Simulation summary

Q: What does r2SCAN+U give for Li3CrV2O6 in No. 12?
A: The density is 4.22 g/cm³ and the energy above the convex hull of competing phases is 2 meV atom⁻¹.

Q: What does r2SCAN+U give for RbFeF3 in No. 65?
A: The density is 4.54 g/cm³ and the energy above the convex hull of competing phases is 6 meV atom⁻¹.

Task: estimate the DFT-r2SCAN result for alumotantite (AlTaO4).
Answer: density 7.52 g/cm³, energy above the convex hull of competing phases -27 meV atom⁻¹ and cohesive energy E_c 7.03 eV/atom
Experiment gives it a density of 7.47 g/cm³ (alumotantite).

Q: What does DFT-r2SCAN give for Y4Ge2N in No. 139?
A: The density is 5.35 g/cm³, the energy above the convex hull of competing phases is 100 meV atom⁻¹, the cohesive energy E_c is 5.30 eV/atom and the density of states at the Fermi level is 0.70 per eV per atom.

Q: What does DFT-r2SCAN give for HfTaSi in No. 139?
A: The density is 12.14 g/cm³, the energy above the convex hull of competing phases is 41 meV atom⁻¹, the cohesive energy E_c is 7.04 eV/atom and the density of states at the Fermi level is 0.38 per eV per atom.

Task: estimate the DFT-r2SCAN result for NiZnGa in Pnma.
Answer: density 8.33 g/cm³, energy above the convex hull of competing phases 92 meV atom⁻¹, cohesive energy E_c 3.23 eV/atom and density of states at the Fermi level 0.34 per eV per atom

Q: What does r2SCAN+rVV10 give for Pr7UN8 in Fm-3m?
A: The density is 8.15 g/cm³, the energy above the convex hull of competing phases is 23 meV atom⁻¹ and the density of states at the Fermi level is 0.28 per eV per atom.

Q: What does DFT-PBEsol give for Ta2VC3 in No. 12?
A: The density is 12.07 g/cm³, the energy above the convex hull of competing phases is 56 meV atom⁻¹ and the density of states at the Fermi level is 0.37 per eV per atom.

Task: estimate the DFT-r2SCAN result for CaNi3Sb2 in C2/m.
Answer: density 7.19 g/cm³, energy above the convex hull of competing phases 19 meV atom⁻¹, cohesive energy E_c 3.96 eV/atom and density of states at the Fermi level 0.56 per eV per atom

Task: estimate the DFT-r2SCAN result for Ti27C27H in No. 156 (no spin).
Answer: density 4.89 g/cm³, cohesive energy E_c 7.03 eV/atom and density of states at the Fermi level 0.131 per eV per atom

Q: What does DFT-r2SCAN give for ScZr3Co2 in Fd-3m?
A: The density is 6.52 g/cm³, the energy above the convex hull of competing phases is 157 meV atom⁻¹, the cohesive energy E_c is 5.17 eV/atom and the density of states at the Fermi level is 0.91 per eV per atom.

Q: What does DFT-r2SCAN give for ordered Mg0.75Zn0.25O in No. 8?
A: The density is 3.56 g/cm³, the energy above the convex hull of competing phases is 82 meV atom⁻¹ and the cohesive energy E_c is 4.80 eV/atom.

Q: What does r2SCANh give for TlLa12Ag3Ge4S28 in No. 143?
A: The density is 4.97 g/cm³ and the energy above the convex hull of competing phases is 36 meV atom⁻¹.

Task: estimate the DFT-r2SCAN result for CaPtIn5 in No. 123.
Answer: density 8.08 g/cm³, energy above the convex hull of competing phases 16 meV atom⁻¹, cohesive energy E_c 3.32 eV/atom and density of states at the Fermi level 0.33 per eV per atom

Task: estimate the DFT-r2SCAN result for YMg2Au3 in No. 164.
Answer: density 10.24 g/cm³, energy above the convex hull of competing phases 18 meV atom⁻¹, cohesive energy E_c 3.69 eV/atom and density of states at the Fermi level 0.41 per eV per atom

Q: What does DFT-r2SCAN give for HfIrSi in No. 62?
A: The density is 14.07 g/cm³, the energy above the convex hull of competing phases is -116 meV atom⁻¹, the cohesive energy E_c is 7.21 eV/atom and the density of states at the Fermi level is 0.58 per eV per atom.

Q: What does r2SCAN+rVV10 give for AcBiSe in No. 139?
A: The density is 9.02 g/cm³, the energy above the convex hull of competing phases is -85 meV atom⁻¹, the cohesive energy E_c is 4.72 eV/atom and the density of states at the Fermi level is 0.08 per eV per atom.

Task: estimate the r2SCAN+rVV10 result for Hf2AlSi2 in No. 127.
Answer: density 8.85 g/cm³, energy above the convex hull of competing phases 114 meV atom⁻¹, cohesive energy E_c 5.94 eV/atom and density of states at the Fermi level 0.62 per eV per atom

Task: estimate the DFT-r2SCAN result for MgSn2O5 in No. 63.
Answer: density 5.46 g/cm³, energy above the convex hull of competing phases 57 meV atom⁻¹ and cohesive energy E_c 4.90 eV/atom

Task: estimate the r2SCAN+rVV10 result for ZnAlSbTe in No. 160.
Answer: density 4.94 g/cm³, energy above the convex hull of competing phases 9 meV atom⁻¹ and cohesive energy E_c 3.04 eV/atom

Task: estimate the r2SCAN+U result for Ca16GeV15O48 in No. 2.
Answer: density 4.34 g/cm³ and energy above the convex hull of competing phases 8 meV atom⁻¹

Q: What does r2SCAN+rVV10 give for Sr5Si2P in No. 140?
A: The density is 3.57 g/cm³, the energy above the convex hull of competing phases is 29 meV atom⁻¹, the cohesive energy E_c is 3.57 eV/atom and the density of states at the Fermi level is 0.03 per eV per atom.

Task: estimate the r2SCAN+rVV10 result for TiS3 in No. 11.
Answer: density 3.22 g/cm³, energy above the convex hull of competing phases -25 meV atom⁻¹ and cohesive energy E_c 4.70 eV/atom
When TiS3 (P21/m) is measured, the density is 3.22 g/cm³ (pycnometry).

Task: estimate the DFT-r2SCAN result for La2Pd3Ga2 in No. 63.
Answer: density 8.24 g/cm³, energy above the convex hull of competing phases 26 meV atom⁻¹, cohesive energy E_c 4.56 eV/atom and density of states at the Fermi level 0.56 per eV per atom